Calculated properties

YAg₂Al₂ (I4/mmm) by r2SCAN meta-GGA → magnitude of the Al quadrupole coupling constant 0.927 MHz, highest pure quadrupole resonance frequency of aluminum 0.278 MHz
Ba₂Ag₇In (P4̄m2) by r2SCAN meta-GGA → product of resistivity and electron mean free path along the least favourable axis 27.5 ×10⁻¹⁶ Ω m²
Na₅AuCl₄ (I4/mmm) by HSE06 hybrid DFT → calculated lowest direct bandgap 3.32 eV, calculated fundamental gap including spin–orbit effects 2.23 eV, calculated direct gap Eg,dir with spin-orbit coupling included 2.95 eV
Li₈PdO₆ (R3̄) by r2SCAN meta-GGA → ΔE(VB1–VB2) 0.10 eV
La₅CO₄ (I4/m) by r2SCAN meta-GGA → imaginary part of the interband dielectric function at 3 eV 2.6, imaginary part of the interband dielectric function at 5 eV 2.8
SrAgF₆ (P1̄) by r2SCAN meta-GGA → mean combined spin moment of each Ag atom and the polarization it induces 1 μ_B
Na₂BiSbSe₄ (I4̄m2) by r2SCAN meta-GGA → non-SOC r2SCAN band gap 0.22 eV
SrIrZnSn (R3m) by r2SCAN meta-GGA → 5p orbital population per Sn atom (occupied states) 3.3, band center ε_5p − EF of occupied Sn states -2.92 eV
Mg₃Pd₄Si (I4/mmm) by r2SCAN meta-GGA → avg. Bader charge (Mg) 1.59 e, avg. Bader charge (Pd) -1.26 e, avg. Bader charge (Si) 0.28 e
ScPdCuZn (F-43m) by r2SCAN meta-GGA → avg. Bader charge (Sc) 1.60 e, avg. Bader charge (Pd) -1.11 e, avg. Bader charge (Cu) -0.53 e, avg. Bader charge (Zn) 0.04 e
Ca₂MgRh₄Sb₃ (P4̄m2) by r2SCAN meta-GGA → nearest-neighbour bond length d(Rh–Sb) 2.55 Å, nearest-neighbour bond length d(Mg–Rh) 2.63 Å, nearest-neighbour bond length d(Ca–Rh) 3.29 Å
Sc4CuGaAl2 (R-3m) by r2SCAN meta-GGA → nearest-neighbour bond length d(Sc–Al) 2.84 Å, nearest-neighbour bond length d(Sc–Cu) 2.86 Å, nearest-neighbour bond length d(Sc–Ga) 2.91 Å